Q: What does RPBE//rev-vdW-DF2 give for Si(CH$_{3}$)$_{3}$(OC(CH$_{3}$)(CHC(CH$_{3}$)(O)))* → acac* + Si(CH$_{3}$)$_{3}$* on Mo(110) (acac: acetylacetonate) (remark: it probably has a faster way to split)?
A: The energy barrier for the surface reaction from the adsorbed initial state is 0.85 eV and the TS energy vs. gas-phase reactant is 0.13 eV.

Task: estimate the rev-vdW-DF2 result for Ru–C$_{6}$H$_{6}$ bond cleavage in adsorbed Ru(C$_{6}$H$_{6}$), giving Ru* + C$_{6}$H$_{6}$*, on Ru(0001) (remark: this method missed its lab check; DFT didn't follow the whole path).
Answer: energy barrier for the surface reaction from the adsorbed initial state 0.63 eV

Task: estimate the optB88-vdW//rev-vdW-DF2 result for CCHCHCHC* → CHCHCHC* + C* on O/Rh(111) (O precoverage = 6.0 nm⁻²) (1.01 nm² cell) (remark: the same calculation in rev-vdW-DF2 missed its lab check on clean surfaces' barriers).
Answer: energy barrier for the surface reaction from the adsorbed initial state 1.87 eV, reverse E$_{a}$ relative to isolated adsorbed products 0.82 eV and ΔE$_{a}$,app (covered − clean), with gas-phase reference states 1.01 eV